Simulation summary

According to r²SCAN+rVV10, gold(III) phosphate (space group C2/c) has a net magnetic moment of 0.00 μB per atom.
According to r²SCAN+rVV10, GaAl3O6 (space group R-3) has a net magnetic moment of 0.00 μB per atom.
At the DFT-HSE06 level, HgZn2Te3 (space group Cc) shows a net magnetic moment of 0.00 μB per atom.
According to DFT-r2SCAN, MoPd12 (space group Im-3) has a net magnetic moment of 0.00 μB per atom.